DFT results

We ran r2SCAN on V₃Cu₂ in I4/mmm and found that its lowest optical-branch frequency at the BZ center (negative for an imaginary mode) is 147.9 cm^-1.

We ran PBEsol on LaScPt₂Zn in I4̄m2 (-3% biaxial strain in the (001) plane) and found that its lowest optical-branch frequency at the BZ center (negative for an imaginary mode) is 74.14 cm^-1.

When NiInBi in P63mc is calculated with r2SCAN, the lowest optical-branch frequency at the BZ center (negative for an imaginary mode) is 47.40 cm^-1.

We ran PBEsol on Cd₃ZnTe₃S in Pmm2 (-1% uniaxial strain along [001]) and found that its lowest optical-branch frequency at the BZ center (negative for an imaginary mode) is 29.74 cm^-1.

We ran PBEsol on PbHfSe₃ in P1̄ (remark: doubtful: differences from other cells or methods may come from unequal k-meshes, smearings or other settings) and found that its lowest optical-branch frequency at the BZ center (negative for an imaginary mode) is 26.81 cm^-1.

We ran HSE12s on HfTaW₂Si₂ in Fmm2 and found that its lowest optical-branch frequency at the BZ center (negative for an imaginary mode) is 67.24 cm^-1.

We ran PBEsol on LiAlS2 in P-4m2 and found that its lowest optical-branch frequency at the BZ center (negative for an imaginary mode) is 136.1 cm^-1, its orientationally averaged electronic relative permittivity εr,∞ is 4.410, its static refractive index n(0) averaged over directions is 2.100 and its birefringence n∥ − n⊥ relative to the optic axis is -0.091.

We ran PET-MAD-S 1.6 (machine-learned potential) on ZnCuAg₄ in C2/m and found that its lowest optical-branch frequency at the BZ center (negative for an imaginary mode) is 50.45 cm^-1.

When B₄P₂AsSb in R3m is calculated with PET-OMat-S (machine-learned potential), the lowest optical-branch frequency at the BZ center (negative for an imaginary mode) is 94.39 cm^-1, the directionally averaged lattice thermal conductivity κL at 300 K is 139.9 W/m-K, the κL (⊥ c, 300 K) is 179.6 W/m-K, the lattice thermal conductivity κL along c at 300 K is 60.60 W/m-K and the average κL at 300 K (isotopically pure) is 158.4 W/m-K.

When BaAgIn₆ in P4/mmm is calculated with PET-OMat-S (machine-learned potential), the lowest optical-branch frequency at the BZ center (negative for an imaginary mode) is -47.33 cm^-1.

When MgP₂ in Pna2₁ is calculated with PET-OMat-S+D3(BJ) (machine-learned potential), the lowest optical-branch frequency at the BZ center (negative for an imaginary mode) is 59.75 cm^-1, the directionally averaged lattice thermal conductivity κL at 300 K is 7.578 W/m-K and the average κL at 300 K (isotopically pure) is 7.636 W/m-K.

We ran r2SCAN on Cs₂CaCl₄ in I4/mmm and found that its lowest optical-branch frequency at the BZ center (negative for an imaginary mode) is 38.49 cm^-1, its orientationally averaged electronic relative permittivity εr,∞ is 2.463, its static refractive index n(0) averaged over directions is 1.569 and its birefringence n∥ − n⊥ relative to the optic axis is 0.001.

When AgInSe₂ in R3̄m (-0.75% biaxial strain in the (11-20) plane) is calculated with r2SCAN, the lowest optical-branch frequency at the BZ center (negative for an imaginary mode) is 36.10 cm^-1.

We ran PBEsol on Ti₂Ru₄NiAl₃ in P4mm and found that its lowest optical-branch frequency at the BZ center (negative for an imaginary mode) is 72.61 cm^-1, its phonon-limited in-plane resistivity ρab at 300 K is 18.50 μΩ-cm, its ρph(300 K) along c is 41.89 μΩ-cm, its electron-phonon interaction constant lambda is 0.335 and its electronic mean free path at T = 300 K is 7.969 nm.

When Ba₆HfO₈ in Fm3̄m is calculated with r2SCAN, the lowest optical-branch frequency at the BZ center (negative for an imaginary mode) is 25.45 cm^-1, the orientationally averaged electronic relative permittivity εr,∞ is 3.653, the static refractive index n(0) averaged over directions is 1.911 and the birefringence n∥ − n⊥ relative to the optic axis is 0.000.

We ran r2SCAN on Ga3YN4 in R3m and found that its lowest optical-branch frequency at the BZ center (negative for an imaginary mode) is 42.27 cm^-1, its orientationally averaged electronic relative permittivity εr,∞ is 6.298 and its static refractive index n(0) averaged over directions is 2.510.